r2SCAN run on Sc2Ti3Sn4 (P21/c, No. 14) finished: Sn 5p PDOS per atom integrated over occupied states = 3.2, band center ε_5p − EF of occupied Sn states = -2.70 eV
r²SCAN+rVV10 run on Ba3Ge2Sb2 (Immm, No. 71) finished: Ba 5p PDOS per atom integrated over occupied states = 6.0, band center ε_5p − EF of occupied Ba states = -14.09 eV, Ge 4s PDOS per atom integrated over occupied states = 1.7, band center ε_4s − EF of occupied Ge states = -7.94 eV, Ge 4p PDOS per atom integrated over occupied states = 3.1, band center ε_4p − EF of occupied Ge states = -2.61 eV
r2SCAN run on Sr2Pt3Ga4Al (P-4m2) finished: Pt 5d PDOS per atom integrated over occupied states = 9.1, band center ε_5d − EF of occupied Pt states = -3.49 eV, Ga 4s PDOS per atom integrated over occupied states = 1.3, band center ε_4s − EF of occupied Ga states = -6.66 eV, Ga 4p PDOS per atom integrated over occupied states = 2.3, band center ε_4p − EF of occupied Ga states = -3.19 eV
r2SCAN run on MnAlP (Pnma, No. 62) finished: Mn 3d PDOS per atom integrated over occupied states = 6.0, band center ε_3d − EF of occupied Mn states = -2.56 eV, Al 3p PDOS per atom integrated over occupied states = 2.1, P 3p PDOS per atom integrated over occupied states = 3.7, band center ε_3p − EF of occupied P states = -5.34 eV